DFT results

HSE06 hybrid DFT run on SrO3 (Aea2), (100)-oriented surface, 11.7 Å slab finished: electron affinity = 0.8 eV
r2SCAN meta-GGA run on YAuO (P4/nmm), (100)-oriented surface, 5.7 Å slab finished: electron affinity = 2.9 eV
HSE06 hybrid DFT run on In2Ga4As3Sb3 (P31m), (10-10) surface, 19.1 Å film finished: electron affinity = 4.0 eV
r²SCAN+rVV10 run on trirutile Li2GeF6, (101)-oriented surface, 8.1 Å slab finished: electron affinity = 1.9 eV
r²SCAN+D3(BJ) run on K2CdSnS4 (I-42m), (001)-oriented surface, 13.4 Å slab finished: electron affinity = 5.6 eV
r2SCAN meta-GGA run on Cs2TeCl4Br2 (I4/mmm), (100)-oriented surface, 11.3 Å slab finished: electron affinity = 3.9 eV
MS-PBEl run on ordered PdSe0.5S1.5 (P2_1), (100)-oriented surface, 17.3 Å slab finished: electron affinity = 4.4 eV
r2SCAN meta-GGA run on V2Se3 (P2_1/m), (010)-oriented surface, 9.8 Å slab finished: electron affinity = 4.9 eV
PBEsol+D3(BJ) run on LiBeAs (P6_3mc), (11-20)-oriented surface, 5.8 Å slab finished: electron affinity = 3.7 eV
HSE06 hybrid DFT run on Cs2CuAuBr6 (I4/mmm), (100)-oriented surface, 11.3 Å slab finished: electron affinity = 4.9 eV
N12 run on MgAgCl3 (P-31m), (10-10)-oriented surface, 22.7 Å slab finished: electron affinity = 3.9 eV
optB86b-vdW run on ZrS2, substitutional Se on the S site in a sheet, doped with 5.56% selenium finished: electron affinity = 5.3 eV